ErPtGa(101) in #62 (slab: large) was studied in r²SCAN, where its sulfur adsorption energy calculated with the r²SCAN functional equals -2.543 eV.